Calculated properties

Within HSE06, Cl₅LiSn₂ [P1, triclinic] (+3% biaxial strain in the (001) plane, other dimensions held) is found to have a computed band gap of 3.41 eV.

SrAuZn2Ga [I4mm] was studied in HSE06, where its computed band gap equals 0.00 eV.

Within rMS-RPBEl, Se₄TaTe₂Ti₂ [P3m1, trigonal] (+2% biaxial strain in the (0001) plane) is found to have a computed band gap of 0.00 eV.

Within r2SCAN+SOC, Cd₄MgS₄Te [R3m, rhombohedral] (+2.4% uniaxial strain along [0001]) (remark: doubtful: the gap is so narrow that the bands may be crossed or inverted) is found to have a computed band gap of 0.02 eV.

AsAu₃S₄ [I4̄2m, tetragonal] was studied in HSE06, where its computed band gap equals 0.00 eV.

FeIn₂O₆Sn [R3̄, rhombohedral] (spins ferromagnetic) was studied in PBEsol+U, where its computed band gap equals 0.00 eV.

Within HSE06@PBE, AlLa₂LuO₆ [Pm, monoclinic] is found to have a computed band gap of 5.00 eV.

Within HISS, C₁₂H₁₆Cl₄N₂O₆Pt [P1̄, triclinic] (at 8 GPa) is found to have a computed band gap of 2.70 eV.

N₂S₆V [R3, rhombohedral] was studied in PBEsol+DMFT, where its computed band gap equals 0.00 eV.

Within rSCAN, Ti3AuIn2 [P4/mmm] is found to have a computed band gap of 0.00 eV.

CrO2Cl2 [P21] (at 1.5 GPa) was studied in LC-ωPBE, where its computed band gap equals 8.83 eV.

Within TASK, delta-AuSn [P6₃/mmc, hexagonal] (-1.5% uniaxial strain along [0001]) is found to have a computed band gap of 0.00 eV. When unstrained AuSn (B8_1, P63/mmc) is measured, the band gap is 0 eV (a metal, no gap).

Within HISS, HfMg₄Sc₆Zr [I4/mmm, tetragonal] (-1% biaxial strain in the (001) plane) is found to have a computed band gap of 0.00 eV.

Within WC, C₃MoTaTi₂ [P1, triclinic] is found to have a computed band gap of 0.00 eV.

CeCoSi₂ [Cmcm, orthorhombic] was studied in r2SCAN, where its computed band gap equals 0.00 eV.

Within HSE06, CoPtSi₂Sr₂ [P4̄m2, tetragonal] is found to have a computed band gap of 0.00 eV.

CoPd₂Zn [P4mm, tetragonal] (+1.5% biaxial strain in the (001) plane) was studied in PBEsol+DMFT, where its computed band gap equals 0.00 eV.

stannite CZTS (+0.75% uniaxial strain along [110]) was studied in BEEF-vdW, where its computed band gap equals 0.00 eV.

Within HSE06+D3, C₆H₁₄N₄O₆ [P2₁/c, monoclinic] is found to have a computed band gap of 4.75 eV.

Within r2SCAN+rVV10, C₃GeSi₆ [R3m, rhombohedral] (at 3 GPa) is found to have a computed band gap of 0.00 eV.

Within HSE06, Sr4PSbICl [P-1] (P-1 order) is found to have a computed band gap of 1.99 eV.

Within HSE06+D3, C₂H₇ClN₄O₄S [P1̄, triclinic] is found to have a computed band gap of 4.57 eV.

B₂Ta₃ [P4/mbm, tetragonal] was studied in r2SCAN, where its computed band gap equals 0.00 eV.

Within LDA+U, Al₄GdIn₂Y [P4/mmm, tetragonal] is found to have a computed band gap of 0.00 eV.